[r²SCAN+rVV10] P6/mmm TaB₂(10-11)/Pnma NiGe(001) junction: ideal work of separation (W_sep) = 2.19 J/m², shortest film–substrate distance = 1.99 angstrom, contact potential difference Φ(TaB₂) − Φ(NiGe) = -0.08 eV
[r²SCAN+rVV10] I4/mcm Hf2Si(001) on F-43m AlP(110) (remark: this method failed a lab check: work of separation): ideal work of separation (W_sep) = 2.71 J/m²
[r²SCAN+rVV10] polar orthorhombic hafnia-structured ZrO₂(110) covered by Pd(111): equilibrium interfacial distance d0 = 2.06 angstrom
[a dielectric-dependent hybrid + SOC] BaZr₀.₂₅Hf₀.₇₅O₃–LaSc₀.₂₅Y₀.₇₅O₃ heterointerface on a (001) LaInO₃ substrate (remark: this method failed a lab check: barrier for electrons): band offset CBM(LaSc₀.₂₅Y₀.₇₅O₃) − CBM(BaZr₀.₂₅Hf₀.₇₅O₃) = 1.508 eV
[r²SCAN] TiB on c-BN(110): interfacial energy σ = 3.01 J/m²
[r²SCAN with HSE06 band edges] GdSi contact on Si(100), with segregated Y (remark: this method failed its lab check; 4f levels left out): n-type Schottky barrier = 0.33 eV, p-type Schottky barrier = 0.79 eV
[r²SCAN+rVV10] P-3m1 Zr₅Te₆(10-11)/P-6m2 MoP(0001) junction: ideal work of separation (W_sep) = 2.44 J/m², shortest film–substrate distance = 2.60 angstrom, contact potential difference Φ(Zr₅Te₆) − Φ(MoP) = -0.19 eV
[dielectric-dependent PBE0] amorphous Si₀.₇P₀.₃O₂.₁₅/WSe₂ monolayer stack (remark: a learned potential made the glass; this method failed its lab check): calculated gate dielectric bandgap = 9.369 eV